{"formula": "Ge substituting for one Si atom at a depth of 4.4 Å in Si-terminated tetragonal WSi2(112)", "xc": "rev-vdW-DF2", "remark": "this method missed its lab check on pure metals", "substitution energy of Ge for Si relative to bulk Ge and bulk Si [eV]": 0.65}
{"formula": "As3 W2", "sg": "C2/m", "case": "structure optimized with r2SCAN, axes chosen so that a > c > b", "xc": "r²SCAN+SOC", "average Fermi velocity [×10⁵ m/s]": 3.16}
{"formula": "monoclinic ZrO2", "sg": "P21/c", "case": "interstitial N diffusion, path: the lowest for long-range travel within one plane, charge +3", "xc": "GGA-PBEsol", "remark": "not checked against measurements", "lowest principal value of the migration dipole tensor, P_saddle − ⟨P_ground⟩ with the ground state averaged over its orientations (positive when it dilates the lattice) [eV]": 0.8, "ΔP2 (ΔP1 ≤ ΔP2 ≤ ΔP3), principal values of the saddle-point elastic dipole minus the orientation-averaged ground-state dipole, positive = expansive [eV]": 5.7, "highest principal value of the activation elastic dipole tensor (saddle point minus orientation-averaged ground state, positive for expansion) [eV]": 14.3}
{"formula": "beta-Si3N4", "sg": "P63/m", "case": "vanadium dopant on a Si site, growth conditions chosen to minimise the dopant's formation energy, chemical potentials of -1.68 eV (V) and -1.6 eV (Si) referenced to the elements", "xc": "r²SCAN with HSE06 band edges", "remark": "not checked against measurements", "defect formation energy at the valence band maximum (q = +1) [eV]": 0.09, "defect formation energy at the valence band maximum (q = 0) [eV]": 1.71, "defect formation energy at the valence band maximum (q = -1) [eV]": 4.75, "defect formation energy at the valence band maximum (q = -2) [eV]": 9.98, "defect formation energy with EF halfway between the VBM and CBM [eV]": 1.71}
{"formula": "a regular Si-Si bond with added NH near the interface of Si4O5N2 on Si(001)", "case": "1.0 Å into the Si from interface 1", "xc": "HISS", "remark": "one site in one model; a lower structure may be missing; not checked against measurements", "passivation reaction energy (negative if exothermic) exchanging atoms with N2 molecules and H2 molecules (Fermi level at mid-gap of Si) [eV]": -2.08, "passivation reaction energy (negative if exothermic) from NH3, releasing H2 (Fermi level at mid-gap of Si) [eV]": -0.85}
{"formula": "4H-SiC", "sg": "P63mc", "case": "Au on Si's site, in its lowest form at each charge", "xc": "r²SCAN", "remark": "not checked against measurements", "relaxation volume at charge -1, Fermi level at the top of the valence band [Å3]": 9.5, "charge-state -1 relaxation volume, Fermi level pinned to the conduction band edge [Å3]": 9.2, "linear strain dependence of the formation energy under in-plane biaxial tension on (001), defect charge -1, Fermi level pinned at the valence band edge [meV/%]": -138, "strain sensitivity of the charged-state formation energy at the VBM, q = -1, uniaxial tensile stress along [100], signed per unit tensile strain [meV/%]": -55}
{"formula": "aqueous conversion of [Zn(HCO3)(OH)(H2O)3] (trigonal bipyramidal, singlet, ligand bound by 1 O, protonated at O) to [Zn(CO3)(H2O)3] (trigonal bipyramidal, singlet, ligand bound by 2 O)", "case": "balanced by liquid water; ligand, in any protonation state: carbonate", "xc": "ωB97M-V/SMD//B3LYP-D4 with no outer waters", "remark": "not checked against measurements", "standard free energy change ΔG° at 25 °C [kJ mol⁻¹]": 0.4}
{"formula": "dissociation of adsorbed CH3C into adsorbed CH2C and adsorbed H on the Ru/Si-terminated (110) surface of CsCl-type RuSi", "xc": "rev-vdW-DF2", "TS C···H distance (bond cleavage) [Å]": 1.80, "magnitude of the imaginary vibrational wavenumber at the saddle point, slab kept rigid [cm^-1]": 530, "total net Bader charge of the adsorbed species in the TS geometry [e]": -1.03, "zero-point energy correction to the forward activation energy [eV]": -0.12}
{"formula": "amorphous MoO3 with 4.1 OH per nm² (a model of molybdenum's native oxide)", "case": "HfCl4 adsorbed on a full inhibitor layer of butanethiol (bound by BuSH + OH* → C4H9S* + H2O; 4.1 per nm²), 1.46 nm² cell, gas at 10 Pa", "xc": "transition-state theory on rev-vdW-DF2//r²SCAN+rVV10", "remark": "not checked against measurements; one patch of a glass that a learned potential made; with estimated vibrations", "common logarithm of the fraction of sites occupied by the intact molecule at equilibrium at 250 °C, disregarding reactions": -9.9}
{"formula": "amorphous multicomponent oxide with In, Ga and Zn cations in a mole ratio of 1:1:4", "case": "O atom (bonded to 2 In and 2 Zn; 3.05 Å from the defect) at an O vacancy (charge +2; the missing O was bonded to 1 In, 1 Ga and 1 Zn; nearest metals In at 2.2 Å, Zn at 2.3 Å, Ga at 2.8 Å, Zn at 3.1 Å and Zn at 3.4 Å)", "xc": "HSE06 on r²SCAN geometries", "remark": "such values missed their lab check; a learned potential made the glass", "¹⁷O quadrupolar coupling constant C_Q [MHz]": 2.42}
{"formula": "two-atom system of uncharged Al and Mn in free space", "case": "for the lowest-energy unrestricted determinant found", "xc": "scalar-relativistic Hartree-Fock", "remark": "unlike r2SCAN's", "Nα − Nβ at R = 0.3 Å": 2, "Nα − Nβ at R = 0.7 Å": 2, "Nα − Nβ at R = 0.8 Å": 2, "Nα − Nβ at R = 0.9 Å": 4, "Nα − Nβ at R = 1 Å": 4, "Nα − Nβ at R = 1.1 Å": 4}
{"formula": "polar orthorhombic (Pca21) Hf0.5Zr0.5O2", "case": "(011) film at +1% biaxial strain, one quasi-random Hf16Zr16O64 cell", "xc": "r²SCAN", "remark": "not checked against measurements", "εr^S (static, mean)": 24.7, "out-of-plane static relative permittivity of the film, strain-clamped": 26.0, "⟨ε∞⟩": 4.87, "static dielectric constant along the long a axis at fixed strain": 21.2, "static dielectric tensor component ε22 at constant strain": 26.8, "εc at fixed strain (static, polar axis)": 26.1}
{"formula": "O on Te's site beside a vacancy of Te across the layer in free-standing monolayer 2H-MoTe2", "xc": "HSE", "remark": "a charge is only barely stable", "thermodynamically stable charge state with the Fermi level at mid-gap [e]": 0.00, "highest accessible stable charge state q [e]": 1, "stable charge state, min. [e]": -1}
{"formula": "gas-phase reaction GeCl3(O2CH) → GeHCl3 + CO2", "xc": "ωB97M(2)//PBE0-D3(BJ)", "remark": "not checked against measurements", "reaction enthalpy ΔHr at T = 298 K [kJ mol⁻¹]": -2.2}
{"formula": "SiI3OH adspecies on the Si termination of Mo5Si3(110)", "xc": "rev-vdW-DF2", "remark": "this method missed its lab check on binding energies", "Gibbs free energy change on adsorption (harmonic) at 200 °C and 10 Pa [eV]": 0.41, "Gibbs free energy change on adsorption (harmonic) at 300 °C and 10 Pa [eV]": 0.70, "Gibbs free energy change on adsorption (harmonic) at 400 °C and 10 Pa [eV]": 0.99}
{"formula": "free-standing (100) film of 4 cation layers cut from body-centred tetragonal (P42/mnm) AlN", "case": "indexed with a = 5.3 Å, b = 5.3 Å, c = 3.1 Å, no adsorbates", "xc": "LDA on r²SCAN+rVV10 geometries", "remark": "not checked against measurements", "specific surface energy (mean of both faces) [J/m2]": 1.77, "excess energy over wurtzite bulk (P63mc) [meV per cation]": 532.5, "energy of the crystal that it was cut from relative to the bulk wurtzite (P63mc) phase [meV per cation]": 81.2, "absolute electrostatic potential energy difference between the vacuum regions on either side of the slab [eV]": 0.00}
{"formula": "Ag at the Σ9 (221)[1-10] symmetric tilt grain boundary in fcc Cu", "case": "on Cu sites, solute coverage 5.21 atoms/nm²", "xc": "r²SCAN + Landauer transport", "remark": "this method missed its lab check on pure metals' clean boundaries; the solute changed the boundary's structure", "solute-induced increase in specific grain boundary resistance [fΩ m²]": -0.026, "area-normalized resistance [fΩ m²]": 0.222, "R̄ [%]": 20.2, "G/A (Landauer) [×10¹⁵ S/m²]": 0.9093}
{"formula": "Hf3Te2", "sg": "I4/mmm", "case": "r2SCAN structure", "xc": "r²SCAN", "remark": "without dispersion, so weakly bound layers or chains may lie too far apart", "average Fermi velocity [×10⁵ m/s]": 5.06}
{"formula": "ferroelectric orthorhombic phase of HfO2 with 6.25% Si on cation sites, the dopants filling neighbouring cation layers perpendicular to [010] one after another", "case": "polar–spacer layer exchange pathway, uniform ferroelectric switching in a Hf30Si2O64 supercell at zero stress", "xc": "HSE06 on r²SCAN+rVV10 geometries", "calculated electronic band gap (at the transition state) [eV]": 6.21}
{"formula": "H-terminated Ge(110) (one H per surface Ge atom)", "case": "etch step (*Ge)(*GeH)2GeH + H2O(g) → (*GeH)2GeH(OH) + *GeH (H2O breaking the Ge-Ge back bond), in-plane cell area of 1.36 nm²", "xc": "HSE06-D3(BJ)//r²SCAN+rVV10 with a ωB97M-V cluster correction", "remark": "r2SCAN+rVV10 missed its lab check on barriers; a higher saddle may lie on the way; the saddle covers only a later part of the step", "activation energy from the adsorbed state [eV]": 1.63, "transition state energy ETS referenced to the free reactants [eV]": 1.50, "overall forward barrier (maximum energy rise between any two states in reaction order) [eV]": 1.63}
{"formula": "crystalline Zr(BH4)4", "case": "P-43m molecular crystal with 1 formula unit in the primitive unit cell", "xc": "rev-vdW-DF2", "remark": "this method missed its lab check on differences between like compounds; the crystal has an imaginary mode; this functional's sublimation energies depend on the pseudopotentials", "sublimation energy at 0 K without ZPE [kJ mol⁻¹]": 64.9, "heat of sublimation at 298 K [kJ mol⁻¹]": 60.7, "E(unrelaxed isolated molecule) − E(crystal per molecule) [kJ mol⁻¹]": 66.9, "energy change on relaxing an isolated molecule from its crystal geometry [kJ mol⁻¹]": -2.0}
{"formula": "Cl in place of one Al atom 5.7 Å below the Al-terminated NiAl(100) surface", "xc": "BEEF-vdW on rescaled rev-vdW-DF2 geometries", "remark": "the same calculation in rev-vdW-DF2 missed its lab check on pure metals; the clean slab may be magnetic", "Cl_Al defect formation energy with chemical potentials fixed by gas-phase HCl minus ½ H2 for Cl and the elemental solid for Al [eV]": 4.70}
{"formula": "amorphous InGaZnO4", "case": "Zn atom (neighbours O at 1.89, 1.94 and 2.08 Å; H at 1.66 Å; nearest metal Zn at 2.98 Å; 1.66 Å from the defect) at an O vacancy holding one H (charge -1; as H on metal; the missing O was bonded to 1 In and 3 Zn; nearest metals Zn at 1.7 Å, Zn at 1.9 Å, Zn at 2.6 Å, In at 3.1 Å and Ga at 3.3 Å)", "xc": "r²SCAN ΔSCF", "remark": "not checked against measurements; a learned potential made the glass; metals trap two of the electrons, and in HSE06 such forms are almost never as stable as charge +1; without the cell's charged background, about 0.2 eV higher per unit of positive charge", "Zn 2p BE shift vs. mean Zn BE of the defect-free film [eV]": -0.01}
{"formula": "oxygen vacancy with incorporated nitrogen near the interface between amorphous HfO2 and the amorphous InGaZn4O7 beneath it", "case": "depth in a-InGaZn4O7 = 6.7 Å, relative to interface 1", "xc": "HSE", "remark": "one site in one model; a metastable level; the glass itself may hold the carrier; includes a wider rearrangement of the stack; this method missed its lab check", "Fermi level above the amorphous InGaZn4O7 VBM at which charge states +1 and 0 have equal formation energy [eV]": 1.84}
{"formula": "gaseous RuH2Cl2", "case": "name: dichlorodihydridoruthenium", "xc": "ωB97X-D3(BJ)", "E_ZPE [eV]": 0.468, "minimum harmonic frequency ω_min [cm^-1]": 100, "max. harmonic vib. freq. [cm^-1]": 2327}
{"formula": "otherwise H-terminated Si(110)", "case": "band of the bend of SiH bonded to Ge and two Si (mixed with the bend of SiH bonded to three Si; 3 modes per cell) at the reacting site before the step SiH2Cl2(g) → SiHCl2* + H* (at two bonded surface atoms (bare Ge and bare Ge)), simulation cell of 1.3 nm²", "xc": "r²SCAN+rVV10", "harmonic wavenumber of the lowest mode in the band [cm^-1]": 605, "highest harmonic normal-mode frequency within the band [cm^-1]": 652}
{"formula": "amorphous In-Ga-Zn oxide (In:Ga:Zn = 2:1:3)", "case": "Zn atom (neighbours O at 1.92, 1.93, 1.97 and 1.97 Å; nearest metal Ga at 2.93 Å; 4.37 Å from the defect) at an O vacancy holding one H (charge 0; as H on metal; the missing O was bonded to 2 In, 1 Ga and 1 Zn; nearest metals Zn at 2.1 Å, In at 2.2 Å, In at 2.2 Å, Ga at 2.2 Å and Zn at 3.4 Å)", "xc": "r²SCAN", "remark": "a learned potential made the glass; this form is never the stable one in HSE06", "s-like net spin within the atom's PAW radius [electrons]": -0.003, "np↑ − np↓ within the atomic PAW sphere [electrons]": -0.003, "d-projected spin population within the atomic PAW sphere [electrons]": 0.004}
{"formula": "zinc-blende BP", "sg": "F-43m", "case": "Sb on B's site, neutral, 1e20 defects/cm³", "xc": "HSE06 (partly with r²SCAN force constants) + T-matrix and Boltzmann transport", "remark": "the same calculation in r2SCAN missed its lab check; rough, as its electronic state depends on the k-points", "lattice thermal conductivity κL at 300 K in the mass-only approximation for defect scattering [W/m·K]": 148, "phonon thermal conductivity at 300 K with defect-induced force-constant changes but no mass difference [W/m·K]": 177}
{"formula": "a-SiOCN containing 11 at.% H (Si40O40N18C10H14 cell)", "case": "reaction Si-C + NH3 → Si-NH2 + H-C of one molecule with one Si-C bond, at one 1.98 Å bond picked for a low transition state and for a low product, with the attacked Si bonded to 2 O, 1 N and 1 C, and the leaving C to 2 H and 2 Si at angles of 97°, 109° and 140° to the bond", "xc": "r²SCAN on r²SCAN+rVV10 geometries", "remark": "not checked against measurements; the glass is a bond-switching model; other bonds change too", "energy of the molecular precursor state relative to the gas-phase molecule plus the empty glass [eV]": -0.11}
{"formula": "FSG dielectric (SiOF) with [F] = 7 at.% (Si36F8O68)", "case": "reaction Si-O + NH3 → Si-NH2 + H-O of one molecule with one Si-O bond, single reaction site chosen for low ETS and low E_product, 1.63 Å bond, first shell of attacked Si: 4 O, of leaving O: 2 Si, θ(Si–O–Si) = 123°", "xc": "transition-state theory on r²SCAN+rVV10", "remark": "not checked against measurements; the glass is a bond-switching model; other bonds change too; includes the molecule's move from another atom, where it may react more easily; no tunnelling or back reaction", "log₁₀ A (pre-exponential factor A in s⁻¹, with zero-point correction, 25 °C)": 13.8, "intrinsic rate constant at 400 °C with the molecule in place at the bond (log10 of the value in s⁻¹)": 6.7, "log₁₀ A (pre-exponential factor A in s⁻¹, with zero-point correction, 400 °C)": 13.1, "intrinsic rate constant at 900 °C with the molecule in place at the bond (log10 of the value in s⁻¹)": 9.2, "log₁₀ A (pre-exponential factor A in s⁻¹, with zero-point correction, 900 °C)": 12.9}
{"formula": "Si0.5Ge0.5(100)-(2×1):H with one H per dimer atom", "case": "F atom (in F4S, which has no bond to the surface; bonded to S; F-S 1.56 Å; one of 2 alike) of reacted SF6 (split into F4S (with no bond to the surface) and 2 × F (on Si)), coverage 0.82 × 10¹⁴ cm⁻²", "xc": "r²SCAN ΔSCF on r²SCAN+rVV10 geometries", "remark": "not checked against measurements; one random arrangement of the alloy; other products may be lower; less sure, as electrons probably drifted into a level that the hole pulls down; a charge-transfer final state, so the main line may lie higher", "ΔEB(F 1s) relative to S-bonded F in SF6 gas [eV]": -2.18, "screening contribution to the F 1s binding energy shift with respect to F bound to S in gaseous SF6 [eV]": -2.46}
{"formula": "an adatom of Si on free-standing monolayer h-BN", "xc": "r²SCAN+rVV10", "remark": "such values missed their lab check", "(+2/+1) defect level above the top of the valence band [eV]": -1.63, "(+2/+1) transition level referenced to vacuum [eV]": -7.67, "(+1/0) defect level above the top of the valence band [eV]": 0.73, "(+1/0) transition level referenced to vacuum [eV]": -5.31, "(0/-1) defect level above the top of the valence band [eV]": 4.23, "(0/-1) transition level referenced to vacuum [eV]": -1.82}